formula	symmetry	functional	result
Mg2InMoO6	P1	r2SCAN+U	electron density of states mass 0.96 m_e; effective density of conduction states at 300 K 2.3e+19 per cm³; distance to the next conduction band of its spin 0.63 eV; distance to the conduction bottom of the other spin 0.56 eV; hole mass 9.6 m_e; hole density of states mass 9.8 m_e
AgHgVO4	C2	r²SCAN	electron density of states mass 1.5 m_e; effective density of conduction states at 300 K 4.7e+19 per cm³; distance to the next conduction band 0.93 eV; hole mass 2.3 m_e; hole density of states mass 5.0 m_e; effective density of valence states at 300 K 2.8e+20 per cm³
CsAuI4O12	P-1, No. 2	r²SCAN	electron density of states mass 5.7 m_e; effective density of conduction states at 300 K 3.4e+20 per cm³; distance to the next conduction band 0.03 eV; hole mass 9.0 m_e; hole density of states mass 8.3 m_e; effective density of valence states at 300 K 6e+20 per cm³
Li2TcF7	C2/c	r²SCAN	electron density of states mass 26 m_e; effective density of conduction states at 300 K 3.2e+21 per cm³; distance to the next conduction band of its spin 0.00 eV; hole mass 36 m_e; hole density of states mass 19 m_e; effective density of valence states at 300 K 2e+21 per cm³